First-principles data

Crystal & Case & Method & Remark & Arrhenius activation energy for molecular desorption (250 °C) [eV] & Base-10 logarithm of the rate constant for desorption of the intact molecule in s⁻¹ at 150 °C & Base-10 logarithm of the rate constant for desorption of the intact molecule in s⁻¹ at 250 °C & Base-10 logarithm of the rate constant for desorption of the intact molecule in s⁻¹ at 350 °C \\
\hline
dried a-SiO2 with strained, exposed Si sites and 1.4 free OH/nm² & MoCl5 adsorbed, 1.45 nm² cell & transition-state theory on rev-vdW-DF2//r²SCAN+rVV10 & not checked against measurements; one patch of a glass that a learned potential made; the slab has a lower form & 0.66 & 10.3 & 11.8 & 12.8 \\